DFT results

According to PBE0-D3(BJ)/SMD//B3LYP-D4, the hydrolytic Si–N bond cleavage in the silicon nitride model cluster Si(NH2)3–N(SiH3)2 by water with CH₃COOH assistance in the aqueous phase (microsolvated by 3 extra waters, 1 mol/L etchant, associative route) (remark: this method missed its lab check; probably overstates the barrier, as another protonated group would leave first; ωB97M-V's Si-N barriers are far below those from measured etch rates) has a Gibbs free energy barrier at 25 °C (largest rise from the reactants or any preceding minimum, including off-path minima) of 60.9 kJ mol⁻¹ and a decadic logarithm of the Eyring–Polanyi rate per bond in s⁻¹ at 25 °C with etchant at 1 mol dm⁻³ of 2.1.

At the ωB97M-V/SMD//B3LYP-D4 level, the oxidation of the Ge–Ge bond in the Ge model cluster Ge(GeH3)3-GeH3 by aqueous H2SO5 (extra explicit H2O: 3, etchant: 1 M and preassociated, oxidation: single-step) (remark: this method missed its lab check; probably too high, as this functional overestimates saddles with a long O-O bond; ωB97M-V's barriers for Ge and SiGe are far above those from measured etch rates) shows an effective activation Gibbs energy at 25 °C (maximum rise above the lowest preceding minimum, reactants included) of 142.5 kJ mol⁻¹ and a log10(k_Eyring/s⁻¹) per bond at 25 °C with 1 mol/L pre-associated etchant of -12.2.

According to r2SCAN-D4/SMD//B3LYP-D4, Si-Ge bond oxidation in an aqueous medium with HO2⁻ as the oxidant (SiGe represented by a SiH2(GeH3)-GeH3 cluster) (with 4 extra water molecules treated explicitly, 1 mol L⁻¹ etchant, oxidation via a multistep mechanism) (remark: this method missed its lab check; ωB97M-V's barriers for Ge and SiGe are far above those from measured etch rates) has an effective activation Gibbs energy at 25 °C (maximum rise above the lowest preceding minimum, reactants included) of 37.4 kJ mol⁻¹ and a decadic logarithm of the Eyring–Polanyi rate per bond in s⁻¹ at 25 °C with etchant at 1 mol dm⁻³ of 6.2.

According to PBE0-D3(BJ)/SMD//B3LYP-D4, the breaking of the Si-Ge bond in a cluster model of SiGe, SiH2(GeH3)-GeH3, on reaction with HF in the aqueous phase (microsolvated by 4 extra waters, 1 mol/L etchant, associative route) (remark: this method missed its lab check; a structure keeps a stray imaginary mode; ωB97M-V's barriers for Ge and SiGe are far above those from measured etch rates) has an effective activation Gibbs energy at 25 °C (maximum rise above the lowest preceding minimum, reactants included) of 101.0 kJ mol⁻¹ and a decadic logarithm of the Eyring–Polanyi rate per bond in s⁻¹ at 25 °C with etchant at 1 mol dm⁻³ of -4.9.

According to PBE0-D3(BJ)/SMD//B3LYP-D4, the aqueous-phase reaction of two molecules of HF with the low-k SiCOH model cluster Si(OH)F2–CH3 that breaks the Si–C bond (3 more waters included explicitly, 1 mol dm⁻³ etchant with its components already associated, proceeds associatively, not by the lowest path found) (remark: this method missed its lab check) has an effective activation Gibbs energy at 25 °C (maximum rise above the lowest preceding minimum, reactants included) of 146.8 kJ mol⁻¹.

At the r2SCAN-D4/SMD//B3LYP-D4 level, the wet-etch step in which aqueous HF2⁻ breaks the Hf-O bond of the HfO2 cluster model HfF3-OHf(OH)3 (microsolvated by 3 extra waters, 1 mol/L etchant, metal binds the entering ligand first) (remark: this method missed its lab check; the metal has fewer neighbors than in many solids, so may react far more easily than its film; the metal may hold too few waters; ωB97M-V's barriers on metals are below measured ones; forms with a further bridge, which can be much lower, were left out) shows an effective activation Gibbs energy at 25 °C (maximum rise above the lowest preceding minimum, reactants included) of 54.0 kJ mol⁻¹ and a decadic logarithm of the Eyring–Polanyi rate per bond in s⁻¹ at 25 °C with etchant at 1 mol dm⁻³ of 3.3.

At the PBE0-D3(BJ)/SMD//B3LYP-D4 level, the reaction of H3O⁺(aq) with the ZnSe model cluster Zn(OH)(H2O)2-SeH that hydrolyzes the Zn–Se bond (hydrolysis reaction, 3 additional explicit waters, etchant concentration 1 mol/L) (remark: this method missed its lab check; the metal has fewer neighbors than in many solids, so may react far more easily than its film; the metal may hold too few waters; ωB97M-V's barriers on metals are below measured ones) shows an effective activation Gibbs energy at 25 °C (maximum rise above the lowest preceding minimum, reactants included) of 54.8 kJ mol⁻¹ and a decadic logarithm of the Eyring–Polanyi rate per bond in s⁻¹ at 25 °C with etchant at 1 mol dm⁻³ of 3.2.

At the PBE0-D3(BJ)/SMD//B3LYP-D4 level, the aqueous cleavage of the Si-C bond of Si(OH)2F-CH2SiH3 (a cluster model of SiC or SiCO) by HF with H3O⁺ (with 3 extra water molecules treated explicitly, 1 mol L⁻¹ preassembled etchant, via an associative pathway) (remark: this method missed its lab check) shows an effective activation Gibbs energy at 25 °C (maximum rise above the lowest preceding minimum, reactants included) of 152.1 kJ mol⁻¹ and a log10(k_Eyring/s⁻¹) per bond at 25 °C with 1 mol/L pre-associated etchant of -13.9.